DFT results

Within r²SCAN, the YNiGe(001) surface (space group Pnma, no. 62) (terminated by Y over NiGe) is found to have a Δz of surface Y (positive away from the slab center) of -0.30 Å.
Within r²SCAN, the MnS2(100) surface (space group Pnnm, no. 58) (terminated by S over Mn) is found to have an E_vac − E_F of 6.4 eV.